hexagonal GeO2, V_O–V_O complex, charge +1, spin 1/2, about C1 symmetry, nucleus: Ge with 4 O at 1.70 to 1.92 Å, part of the defect, 4.74 Å from the atom with the most spin by HSE06 (remark: this charge is never the stable one) -> CQ(⁷³Ge) -64.9 MHz, ηQ 0.07, Voronoi atomic spin population ρ 0.000 electrons
alpha-quartz SiO2, Al_Si–Ge_Si complex, charge 0, spin 1/2, about C1 symmetry, nucleus: Ge with 4 O at 1.71 to 1.80 Å, part of the defect, 1.8 Å from the atom with the most spin by HSE06 (remark: HSE06, which gave the structure, may spread the hole too far) -> CQ(⁷³Ge) -31.5 MHz, ηQ 0.11, Voronoi atomic spin population ρ -0.008 electrons, s-orbital spin population in the atom's PAW sphere -0.005 electrons, integrated p spin density inside the atomic PAW sphere -0.012 electrons, integrated d spin density inside the atomic PAW sphere 0.003 electrons